Simulation summary

Calculations on a (100) slab of AlPtCa [P4/nmm] (10.5 Å film) with r2SCAN yield an electronic density of states near the Fermi level (within about 0.2 eV) of 0.561 states/eV per atom.